First-principles data

According to r2SCAN, a (101)-oriented surface of Ba$_4$Ga in No. 87 (11.6 Å film) has a surface energy of 0.50 J/m². At the AM05 level, a (10$\bar{1}$1)-oriented surface of Li$_3$In$_2$ in No. 166 (11.7 Å film) shows a surface energy of 0.78 J/m². According to r2SCAN, a (100)-oriented surface of CsHO in No. 62 (6.6 Å film) has a surface energy of 0.23 J/m². According to r2SCAN, a (100)-oriented surface of KRh$_2$P$_2$ in No. 139 (7.8 Å film) has a surface energy of 1.12 J/m². At the LDA level, a (11$\bar{2}$0)-oriented surface of GaBNP in No. 156 (4.8 Å film) (remark: doubtful: it includes the strain energy of another functional's geometry) shows a surface energy of 1.39 J/m². At the LDA level, a (001)-oriented surface of Ca$_3$Ni$_4$In$_4$ in No. 217 (3.8 Å film) (remark: doubtful: it includes the strain energy of another functional's geometry) shows a surface energy of 1.32 J/m². According to r2SCAN+rVV10, a (010)-oriented surface of InGa$_2$N$_2$As in No. 44 (5.4 Å film) has a surface energy of 1.19 J/m². According to PBEsol, a (010)-oriented surface of CrRh$_5$ in No. 65 (5.6 Å film) has a surface energy of 2.58 J/m². At the r2SCAN level, the (101) surface of SrLa4 in I4/mmm (11.0 Å film) shows a surface energy of 0.72 J/m². At the HISS level, a (100)-oriented surface of BaFeSi$_3$ in No. 107 (6.4 Å film) (remark: doubtful: it includes the strain energy of another functional's geometry) shows a surface energy of -0.22 J/m². According to PBEsol, a (100)-oriented surface of Ru$_4$Rh$_5$ in No. 139 (8.0 Å film) has a surface energy of 3.02 J/m². At the r2SCAN+SOC level, a (100)-oriented surface of CdHg$_2$S$_3$ in No. 44 (4.1 Å film) (remark: doubtful: it includes the strain energy of another functional's geometry) shows a surface energy of 0.25 J/m². According to r2SCAN, a (110)-oriented surface of HfAg$_4$Zn$_5$ in No. 123 (4.3 Å film) has a surface energy of 1.07 J/m². According to HSE06, the (11-20) surface of LiVSe2 in R3m (16.8 Å film) has a surface energy of 0.62 J/m². At the PBEsol level, a (100)-oriented surface of CdZn$_4$Te$_5$ in No. 82 (9.7 Å film) shows a surface energy of 0.59 J/m². According to PBEsol+D3(BJ), the (110) surface of MgGa2 in I4/mmm (8.6 Å film) (remark: doubtful: it includes the strain energy of another functional's geometry) has a surface energy of 1.01 J/m².